{"formula": "SrGaAlTe2S2", "sg": "Pnc2, No. 30", "xc": "mBEEF", "atomic volume [Å3/atom]": 30}
{"formula": "1T-HfTe2", "sg": "P-3m1", "xc": "LDA", "atomic volume [Å3/atom]": 28}
{"formula": "Ir3Rh", "sg": "Pm-3m, No. 221", "xc": "HSE12s", "lowest optical phonon frequency at Γ (imaginary shown as negative) [cm^-1]": 148.7}
{"formula": "B11 TiAg", "sg": "P4/nmm", "xc": "PBEsol", "ρ(300 K) [μΩ cm]": 11}
{"formula": "CaSc2Ni3", "sg": "P4/mmm, No. 123", "xc": "r2SCAN", "electronic density of states near the Fermi level (within about 0.2 eV) [states/eV per atom]": 0.660}
{"formula": "MgZnHfTiN4", "sg": "P2/m, No. 10", "case": "-1.2% isotropic strain within the (001) plane", "xc": "MACE-MPA-0+D3(BJ) (machine-learned potential)", "atomic volume [Å3/atom]": 10}
{"formula": "AgS2", "sg": "Pa-3", "xc": "LDA", "calculated E_g [eV]": 0.0}
{"formula": "Ca2Si", "sg": "Fm-3m", "case": "+4.5% uniaxial strain along [001], other dimensions held", "xc": "PBEsol", "calculated E_g [eV]": 0.4, "experiment": "unstrained Ca2Si (Pnma): band gap 0.9 eV (298 K)"}
{"formula": "Y3InO", "sg": "Pm-3m, No. 221", "xc": "r2SCAN", "electronic density of states near the Fermi level (within about 0.2 eV) [states/eV per atom]": 0.591, "isotropic shear modulus μ (Hill approximation) [GPa]": 50.64, "Hill-averaged Young's modulus [GPa]": 127.3, "second-order elastic constant C11 [GPa]": 151.7, "second-order elastic constant C12 [GPa]": 54.86, "second-order elastic constant C44 [GPa]": 52.18}
{"formula": "Nb3VS10", "sg": "Pm, No. 6", "xc": "rVV10", "frequency of the highest optical mode at Γ in the computed cell [cm^-1]": 510.0}
{"formula": "NiCu3Al4", "sg": "P4/mmm", "xc": "r2SCAN", "atomic volume [Å3/atom]": 13}
{"formula": "Pb2Sn2SeTe3", "sg": "R3m, No. 160", "case": "-0.5% isotropic strain within the (0001) plane", "xc": "r2SCAN+SOC", "atomic volume [Å3/atom]": 33}
{"formula": "CsAcTeSe", "sg": "R3m, No. 160", "case": "[11-20] axis strained uniaxially by +1%", "xc": "rev-vdW-DF2", "energy difference ΔE with respect to the unstrained lattice [meV/atom]": 0.456, "uniaxial stress σ (positive in tension) [GPa]": 0.354}
{"formula": "BeHgS2", "sg": "P-4m2", "case": "-2.25% uniaxial strain along [001]", "xc": "r2SCAN", "calculated min. direct gap [eV]": 1.558}
{"formula": "CsRbK2O4", "sg": "C2, No. 5", "xc": "SCAN+rVV10", "remark": "doubtful", "orientationally averaged effective hole mass (harmonic average) [m_0]": 5.902}
{"formula": "ordered Mg0.2Zn0.8S", "sg": "I-4, No. 82", "xc": "HSE06+BSE", "index of refraction n at a wavelength of 589 nm accounting for electron-hole attraction": 2.468}
{"formula": "ZnMn2SnO6", "sg": "R3, No. 146", "xc": "B1WC", "calculated E_g [eV]": 1.6}
{"formula": "Ti6N", "sg": "P-31m, No. 162", "xc": "PET-OMat-S (machine-learned potential)", "heat of formation [eV per atom]": -0.6}
{"formula": "Ca2ZrFeO6", "sg": "Fm-3m, No. 225", "case": "cell parameters taken from Ba2ZrFeO6", "xc": "MS-B86bl", "electronic density of states near the Fermi level (within about 0.2 eV) [states/eV per atom]": 0.418, "spin polarization near the Fermi level [%]": -100, "maximum site-projected spin moment [μB]": 1.692}
{"formula": "BeCu2GeSe4", "sg": "I-42m, No. 121", "xc": "r2SCAN", "heat of formation [eV per atom]": -0.4}
{"formula": "Ba4SeS2Te", "sg": "Pmmm, No. 47", "xc": "HSE06", "calculated E_g [eV]": 2.6}
{"formula": "Mg2CdHg4S7", "sg": "R3m, No. 160", "case": "+1% isotropic strain within the (0001) plane", "xc": "HSE06", "a-axis lattice constant [Å]": 4.180, "unit cell dimension c [Å]": 70.03, "density [g/cm³]": 5.584, "nearest-neighbor distance averaged over all atoms [Å]": 2.522, "distance from cadmium to the closest atom in its first coordination shell [Å]": 2.552, "longest Cd–neighbour distance in the first coordination sphere [Å]": 2.560}
{"formula": "RbAgZnSe2", "sg": "Cmme", "xc": "HISS", "atomic volume [Å3/atom]": 29}
{"formula": "Be2CdZnSe4", "sg": "R3m", "xc": "PBEsol", "lowest optical phonon frequency at Γ (imaginary shown as negative) [cm^-1]": 37.56, "ε_∞ (isotropic average)": 6.886, "static refractive index n(0) averaged over directions": 2.624, "linear birefringence (e-ray index minus o-ray index)": 0.082}
{"formula": "InAl2P2As", "sg": "I-4m2, No. 119", "case": "-1.5% isotropic strain within the (110) plane", "xc": "r2SCAN+D4", "energy difference ΔE with respect to the unstrained lattice [meV/atom]": 3.883, "average in-plane stress (tensile positive) [GPa]": -1.845}
{"formula": "MgTl2Se4", "sg": "R-3m", "case": "on the lattice of MgIn2Se4", "xc": "mTASK", "calculated E_g [eV]": 0.9}
{"formula": "W2TiSiC4", "sg": "P3m1, No. 156", "case": "-1% isotropic strain within the (0001) plane", "xc": "HISS", "atomic volume [Å3/atom]": 12}
{"formula": "Ti2Pt2NiCuAl2", "sg": "P-4m2, No. 115", "xc": "r2SCAN", "atomic volume [Å3/atom]": 14}
{"formula": "Mg5HgO6", "sg": "P2/m, No. 10", "xc": "PBEsol", "bulk modulus B_0 [GPa]": 152}
{"formula": "Li2Ga", "sg": "Cmcm, No. 63", "case": "[010] axis strained uniaxially by -2%", "xc": "PET-MAD-S 1.6 (machine-learned potential)", "energy difference ΔE with respect to the unstrained lattice [meV/atom]": 0.680, "uniaxial stress σ (positive in tension) [GPa]": -0.754}
{"formula": "ScGaAl2N4", "sg": "Cmmm, No. 65", "case": "biaxially strained by +2% in the (100) plane, cell otherwise fixed", "xc": "WC", "calculated E_g [eV]": 2.1}
{"formula": "CsNaCd2P2", "sg": "P-3m1, No. 164", "xc": "r2SCAN", "mean phonon thermal conductivity κ_ph at a temperature of 300 K [W/(m K)]": 0.850, "300 K lattice thermal conductivity (LTC) transverse to the c axis [W/(m K)]": 1.072, "κ_L along the c axis at 300 K [W/(m K)]": 0.406, "κ_l,avg (300 K, no isotope scattering) [W/(m K)]": 0.852}